As1 Ga6 Sb5 (Pmm2) by r2SCAN (remark: doubtful: the gap is so narrow that the bands may be inverted) => directionally averaged hole effective mass (harmonic mean) 0.052 m_e
TlSnSbBr6 (P312), -3.6% biaxial strain in the (0001) plane, other dimensions held by TASK => theoretical lowest direct band-gap energy E_dir 3.043 eV
Cs1 N1 Si1 (P4/nmm) by r2SCAN+SOC => formation energy from the elements 0.0 eV atom⁻¹
CdScPS (R3m) by r2SCAN => directionally averaged hole effective mass (harmonic mean) 1.790 m_e, G_H 14.16 GPa, Hill Young's modulus E_H 39.53 GPa, C11 83.52 GPa, C12 51.41 GPa
rhombohedral lanthanum aluminum oxide (R3̄c) by PBEsol (remark: doubtful) => directionally averaged hole effective mass (harmonic mean) 1.604 m_e
bromine (Br) (Cmce), at 1 GPa by r2SCAN+rVV10 => theoretical lowest direct band-gap energy E_dir 1.912 eV
C4 Ga4 Si1 (P6₃mc) by PBEsol => lowest optical-branch frequency at the BZ center (negative for an imaginary mode) 51.43 1/cm
PdCuSn6 (R-3), on the lattice of PdAuSn6 by HSE06 (remark: doubtful) => DOS within ~0.2 eV of E_F 0.389 states/eV per atom
C₃₆H₃₀Se₆ (P1̄) by HSE06+D3 => theoretical lowest direct band-gap energy E_dir 1.860 eV
As3 Ga1 In5 N3 (Cm) by MACE-MPA-0 (machine-learned potential) => volume 21 Å³/atom
Co3 Ru3 Ta1 Ti1 (P4̄m2) by SevenNet-0 (machine-learned potential) => C44 54.39 GPa, VRH Poisson's ratio 0.417
Ac1 Li2 Na1 P2 (P3̄m1), +0.8% uniaxial strain along [0001] by HSE06 => strong-absorption onset (α = 10 μm⁻¹) 2.192 eV, spectral reflectance at 589 nm 31.67 %, index of refraction n for 589 nm light 3.534, k (589 nm) 0.360, index of refraction n for 193 nm light 2.117, k (193 nm) 2.424
Fe7 Pd1 (Pmmm) by r2SCAN => DOS within ~0.2 eV of E_F 0.516 states/eV per atom, spin polarization near E_F -50.61 %, G_H 68.61 GPa, Hill Young's modulus E_H 182.6 GPa, maximum spin magnetic moment on a single atom 3.112 Bohr magnetons, orbital contribution to the magnetic moment of the most magnetic element 0.051 Bohr magnetons
magnesium metagermanate (MgGeO₃) (P2₁/m), -1.5% uniaxial strain along [010] by LMBJ => m_e* 0.53 m_e
Co1 Pt5 Si3 (I4̄m2) by rev-vdW-DF2 => DOS within ~0.2 eV of E_F 0.225 states/eV per atom
C₂₂H₁₂N₂O₂S (P1̄), at 1 GPa by DSH => theoretical band gap 2.1 eV
Cl1 Er1 O4 Sb2 (P4/mmm) by HSE06 => net magnetic moment μ 0.4 μB per atom
Ba2 Fe1 N1 Zn1 (P4/mmm) by PBEsol (remark: not the ground state; doubtful; without LO-TO splitting) => maximum zone-center phonon frequency (no LO-TO splitting) 734 1/cm
Hg3 S1 Te2 (P3m1) by Stillinger-Weber (force field) => C44 14.79 GPa, VRH Poisson's ratio 0.351, isotropic aggregate V_P 2.951 km s⁻¹, transverse elastic wave velocity in the polycrystal 1.413 km s⁻¹, θ_D from elastic constants 151.4 K
cadmium metastannate (CdSnO₃) (R3̄), R-3 order with 62% unlike pairs by r2SCAN => formation energy from the elements -1.5 eV atom⁻¹
Mg3 O8 Sb2 (Cmce) by DD-PBE0 => theoretical band gap 4.3 eV
O6 Sb1 Sc1 Zn2 (R3) by TASK (remark: doubtful) => directionally averaged hole effective mass (harmonic mean) 3.611 m_e
Hg2 S1 Se4 Zn3 (R3m) by r2SCAN => directionally averaged hole effective mass (harmonic mean) 0.165 m_e
silver tetracyanoborate (AgBC₄N₄) (P4̄3m), +1.6% uniaxial strain along [001] by LDA (remark: doubtful) => directionally averaged hole effective mass (harmonic mean) 5.411 m_e
Nb2 Re2 S7 Te1 (Pm) by MACE-MPA-0+D3(BJ) (machine-learned potential) => volume 19 Å³/atom
Ag1 Au2 Cs1 Se2 (C2/m), +1.6% biaxial strain in the (001) plane, other dimensions held by r2SCAN => m_e* 0.38 m_e
N3 Nb3 Ti1 (Immm) by SevenNet-l3i5 (machine-learned potential) => lowest optical-branch frequency at the BZ center (negative for an imaginary mode) 100.4 1/cm
Ge4 Ni1 Pd3 (Pm) by r2SCAN => crystal density 8.973 g/cm^3, mean nearest-neighbor separation 2.445 angstrom, lattice constant a 5.647 angstrom, lattice parameter b 3.553 angstrom, unit-cell edge length c 6.167 angstrom, angle β between the conventional lattice vectors a and c 90.06 °
Ir1 Pd3 (P6₃/mmc) by PET-OMat-S (machine-learned potential) => bulk modulus B_0 202 GPa
Cd1 O4 V2 (Cmcm) by PBEsol (remark: not the ground state) => DOS within ~0.4 eV of E_F 0.487 states/eV per atom, G_H 87.00 GPa, Hill Young's modulus E_H 230.7 GPa, VRH Poisson's ratio 0.326, isotropic aggregate V_P 7.118 km s⁻¹, transverse elastic wave velocity in the polycrystal 3.618 km s⁻¹
Ga4AsBi3 (P-43m) by SCAN => spectral reflectance at 589 nm 42.54 %, index of refraction n for 589 nm light 3.694, k (589 nm) 1.919, index of refraction n for 193 nm light 0.792, k (193 nm) 2.149
Co1 Si1 Ta1 (Cmcm) by r2SCAN => DOS within ~0.2 eV of E_F 0.548 states/eV per atom, G_H 151.7 GPa, Hill Young's modulus E_H 379.0 GPa, energy per atom referenced to the Pnma structure 83.34 meV per atom, VRH Poisson's ratio 0.249, isotropic aggregate V_P 6.331 km s⁻¹